Crystal	Space group	System	Method	Bulk modulus B [GPa]	measured
Ge$_3$Si$_3$N$_8$	R$\bar{3}$m	-	PET-OMat-S (machine-learned potential)	257	-
W$_3$HfS$_4$Se$_4$	P$\bar{6}$m2	-	GFN1-xTB (tight binding)	55	-
Cr$_2$FeRuN	P4/mmm	-	PBE	296	-
SrHgPBr	Pmm2	-	MACE-MPA-0+D3(BJ) (machine-learned potential)	31	-
BaSrAsCl	P4/mmm	-	BLYP	30	-
Al$_8$BGe$_5$	R$\bar{3}$m	-	PET-OMat-S (machine-learned potential)	61	-
B1 RbF	-	-	PBE	25	bulk modulus = 27 GPa (rocksalt, adiabatic)
YGaN$_2$	P3m1	-	PBEsol	132	-
NbSiC$_2$	P6$_3$mc	-	PET-OMAD-S (machine-learned potential)	192	-
CrHfCN	P4/mmm	-	MACE-MPA-0 (machine-learned potential)	242	-
PbSi$_6$C	P1	-	PET-OMat-S (machine-learned potential)	86	-
Sn7Si	P3m1	-	PET-OMAD-S (machine-learned potential)	43	-
IrV$_2$NbO$_8$	C2/m	-	PET-OMat-S (machine-learned potential)	212	-
Zr3MoSi4	Pm	-	PET-OMat-S (machine-learned potential)	152	-
CdHgS$_2$	P3m1	-	PET-OMat-S+D3(BJ) (machine-learned potential)	57	-
MoSn$_2$	P6$_2$22	-	PBEsol	138	-
ScSb$_3$Se$_2$Te$_4$	Pm	-	PET-OMat-S+D3(BJ) (machine-learned potential)	37	-
CdHgZnS$_3$	P3m1	-	PET-OMat-S (machine-learned potential)	55	-
CuCoAl	Pmmm	constrained to the CuRhAl lattice	PET-OMat-S (machine-learned potential)	59	-
orthorhombic PtSi	Pnma	-	PET-OMAD-S (machine-learned potential)	188	-
VTaC$_2$	P4/mmm	-	r²SCAN	324	-
cubic VC	-	-	LDA	339	-
gamma-CuBr	F$\bar{4}$3m	-	r²SCAN	51	bulk modulus = 39 GPa (zincblende)
NbC	F-43m	-	LDA	230	NbC (NaCl type, Fm-3m): bulk modulus = 311 GPa
HfNb$_2$Mo$_3$N$_6$	P$\bar{6}$m2	P$\bar{6}$m2 site ordering, fraction of unlike pairs = 17%	PET-OMAD-S (machine-learned potential)	306	-
SnSi$_2$C$_3$	Cmc2$_1$	-	PET-OMAD-S (machine-learned potential)	184	-
GaAlAsSb	R3m	-	PET-OMAD-S (machine-learned potential)	54	-
TiSiO$_4$	Cmmm	constrained to the SnSiO$_4$ lattice	LDA	183	-
FeCoPtRh	Pmmm	-	SevenNet-0 (machine-learned potential)	165	-
Sn2GeSiO8	Cmmm	-	MACE-MPA-0+D3(BJ) (machine-learned potential)	218	-
Y$_2$AlN$_3$	P$\bar{3}$m1	-	PET-OMat-S (machine-learned potential)	170	-
BaCaZr$_2$O$_6$	P4/mmm	-	PBEsol	163	-